[r²SCAN] orthorhombic MgCuAl4 intermetallic (Cmcm, no. 63): electron occupation of the 3d subshell per copper atom = 9.7, occupied Cu 3d band centre relative to E_F = -4.61 eV, electron occupation of the 3p subshell per aluminum atom = 2.4, occupied Al 3p band centre relative to E_F = -3.97 eV
[r2SCAN+U] K2ScNp3O12 (C2/m): electron occupation of the 3p subshell per potassium atom = 6.0, centroid of the occupied K 3p PDOS (E_VBM = 0) = -12.48 eV, electron occupation of the 3d subshell per scandium atom = 1.1, centroid of the occupied Sc 3d PDOS (E_VBM = 0) = -2.99 eV, electron occupation of the 6d subshell per neptunium atom = 1.6, centroid of the occupied Np 6d PDOS (E_VBM = 0) = -3.25 eV
[r²SCAN] tetragonal Sc2Ti2O5Se2 (I4/mmm, no. 139): electron occupation of the 4p subshell per selenium atom = 4.7, centroid of the occupied Se 4p PDOS (E_VBM = 0) = -1.46 eV
[r2SCAN+rVV10] triclinic Re4Xe3O10F14 (P-1, no. 2): electron occupation of the 2p subshell per fluorine atom = 5.5, centroid of the occupied F 2p PDOS (E_VBM = 0) = -3.76 eV
[r²SCAN] tetragonal magnesium iridium gallium silicide Mg2Ir5GaSi2 (P4/mbm, no. 127): electron occupation of the 5d subshell per iridium atom = 8.3, occupied Ir 5d band centre relative to E_F = -3.05 eV, electron occupation of the 4s subshell per gallium atom = 1.2, occupied Ga 4s band centre relative to E_F = -7.64 eV, electron occupation of the 4p subshell per gallium atom = 2.4, occupied Ga 4p band centre relative to E_F = -4.16 eV
[r²SCAN] HgMn(SCN)4 (I-4): electron occupation of the 5d subshell per mercury atom = 10, centroid of the occupied Hg 5d PDOS (E_VBM = 0) = -6.12 eV, electron occupation of the 3d subshell per manganese atom = 5.2, centroid of the occupied Mn 3d PDOS (E_VBM = 0) = -1.62 eV, electron occupation of the 2p subshell per carbon atom = 2.1, centroid of the occupied C 2p PDOS (E_VBM = 0) = -4.33 eV
[r2SCAN+U] monoclinic Ca2CuTeO6 (P21/c, no. 14): electron occupation of the 2p subshell per oxygen atom = 5.2, centroid of the occupied O 2p PDOS (E_VBM = 0) = -2.29 eV
[r²SCAN] tetragonal Ni5Ga2Sn intermetallic (I4/mmm, no. 139): electron occupation of the 3d subshell per nickel atom = 8.9, occupied Ni 3d band centre relative to E_F = -1.98 eV, electron occupation of the 4s subshell per gallium atom = 1.1, occupied Ga 4s band centre relative to E_F = -7.91 eV, electron occupation of the 4p subshell per gallium atom = 2.5, occupied Ga 4p band centre relative to E_F = -4.81 eV